Simulation summary

Crystal; Space group; Method; Remark; Result
Mg5Mn2Sn2Te3; I4/mmm; r2SCAN; -; "largest atomic moment 3.85 μB; magnetisation 0.00 T; size of the spin polarisation at Fermi level 0.0 %; lead of parallel spins over the best other order -45 meV per magnetic atom"
EuAsO4; I41/amd; r2SCAN+rVV10; the magnetic order is undecided; "largest atomic moment 5.92 μB; magnetisation 0.86 T; lead of parallel spins over the best other order 1 meV per magnetic atom"
FeAlO2(OH)2; Cc; r2SCAN+U; -; "largest atomic moment 3.93 μB; magnetisation 0.00 T; lead of parallel spins over the best other order -97.9 meV per magnetic atom"
Sr3Bi2Fe2O9; Fmm2; r2SCAN; -; "largest atomic moment 3.56 μB; magnetisation 0.01 T; size of the spin polarisation at Fermi level 49 %; lead of parallel spins over the best other order -262 meV per magnetic atom"